reaction cyclo[CH₂CH₂CH₂CHCH]* → cyclo[CH₂CH₂CHCHCH]* + H* on Si/Ti-terminated C54-TiSi₂(131) (axes a < b < c) / RPBE//rev-vdW-DF2 (remark: not checked against measurements) / reaction energy (each species adsorbed separately) 0.51 eV
elementary step CH₃NH₂* → CH₂NH₂* + H* at the Si/Ti-terminated (0001) surface of Ti₅Si₃ / RPBE//rev-vdW-DF2 (remark: not checked against measurements; the program warned about an electronic state) / reaction energy (each species adsorbed separately) -1.28 eV
a-GeSe, reaction Ge-Se + H2O → Ge-OH + H-Se of one molecule with one Ge-Se bond, at one 2.47 Å bond picked as typical, with the attacked Ge bonded to 2 Se and 2 Ge, and the leaving Se to 3 Ge at angles of 111° and 116° to the bond / PBE0-D3(BJ) on r2SCAN+rVV10 geometries (remark: the same calculation in r2SCAN+rVV10 missed its lab check on reaction energies; a learned potential made the glass) / reaction energy (from the free gas and the empty glass, negative if favourable) 1.12 eV
surface reaction CH₃CHCHC_ads → CH₃CCHC_ads + H_ads on single-crystal Ir(100) / rev-vdW-DF2 (remark: not checked against measurements) / reaction energy (each species adsorbed separately) -0.19 eV
reaction Cu(Me-amd)* → Cu* + Me-amd* on Al/Cu-terminated θ-CuAl2(101), Me-amd: N,N'-dimethylacetamidinate / rev-vdW-DF2 (remark: this method puts whole depositions too far uphill) / reaction energy (each species adsorbed separately) 0.11 eV
the reaction RhO(acac)* → RhO* + acac* on Rh(100), acac: acetylacetonate / RPBE//rev-vdW-DF2 (remark: this method puts whole depositions too far uphill) / reaction energy (each species adsorbed separately) 0.21 eV
hydroxylated monoclinic ZrO2(-111), with 4.5 bridging OH per nm², reaction O-H* + Ta(NMe2)5 → O-Ta(NMe2)4* + HNMe2 (first ligand exchange), 1.33 nm² cell / HSE06-D3(BJ)//r2SCAN+rVV10 (remark: not checked against measurements) / reaction energy (from the separated reactants to the separated products) -1.86 eV / reaction energy (from the separated reactants to the separated products, at the best site found) -2.50 eV / reaction energy (from the separated reactants to the adsorbed products, before desorption) -2.64 eV / desorption energy of the gaseous product 0.77 eV
process Hf(NH₂)Br₄(a) → Hf(HBr)(NH)Br₃(a) at the Hf/N-terminated HfN(100) surface / r2SCAN+rVV10//rev-vdW-DF2 (remark: this method puts whole depositions too far uphill) / reaction energy (each species adsorbed separately) 1.83 eV
the reaction AlH(N(CH3)3)* → AlH* + N(CH3)3* on Al-terminated D023-ZrAl3(110) / rev-vdW-DF2 (remark: this method puts whole depositions too far uphill) / reaction energy (each species adsorbed separately) -0.08 eV
a-Si₂N₂O (1.7 NH₂ nm⁻², 3.4 OH nm⁻², 3.4 NH nm⁻²), etch step (*NH)2(*O)Si(OH) + H2O(g) + H2O(g) → (*NH)2Si(OH)2 + *OH + H2O(g) (H2O breaking the Si-O back bond, with a second H2O as the proton's relay), reacting Si: initial d(Si-O) = 1.62, 1.66 Å, d(Si-N) = 1.70, 1.73 Å, 1.66 Å bond broken, 1.18 nm² supercell / HSE06-D3(BJ)//r2SCAN+rVV10 (remark: not checked against measurements; its edge-sharing tetrahedra may be unusually reactive; one patch of a glass that a learned potential made; one site of one small amorphous model; the surface is metastable, as it has a lower form) / reaction energy (from the separated reactants to the separated products) -0.37 eV / reaction energy (from the separated reactants to the adsorbed products, before desorption) -0.91 eV / desorption energy of the gaseous product 0.54 eV
hydrogenated a-SiC containing 42 atom % H (Si₄₀C₄₄H₆₀ supercell), reaction Si-H + CH3OH → Si-OCH3 + H2 of one molecule with one Si-H bond, search over bonds of this kind, lowest result / r2SCAN on r2SCAN+rVV10 geometries (remark: the same calculation in r2SCAN+rVV10 missed its lab check on reaction energies; the glass is a bond-switching model) / reaction energy (from the free gas and the empty glass, with the by-product removed to the gas, negative if favourable) -0.78 eV
reaction Al(acac)I2* → Al(acac)I* + I* on Al/Cu-terminated η2-CuAl(001) (axes b < c < a), acac: acetylacetonate / optB88-vdW//rev-vdW-DF2 (remark: this method puts whole depositions too far uphill) / reaction energy (each species adsorbed separately) -0.66 eV